Calculated properties

crystal & symmetry & system & functional & result & experimental value \\
\hline
NiAs-type SnCu & - & (10-10)-oriented surface, 7.3 Å film & DFT-PBE & theoretical bandgap 0.00 eV & - \\
wurtzite AlAs & P6$_{3}$mc & (10-10)-oriented surface, 10.4 Å film & DFT-HSE06 & ionization potential (IP) 5.80 eV & AlAs (F-43m): ionisation energy 6 eV \\
HfThSi2O8 & I-4m2 & (100) surface, 6.9 Å film & DFT-HSE06 & ionization potential (IP) 8.10 eV & - \\
Y$_{2}$O$_{3}$ & R-3c & (0001)-oriented surface, 15.2 Å film & DFT-r2SCAN & electron affinity χ 0.74 eV & Y2O3 (Ia-3): electron affinity 1.84 eV \\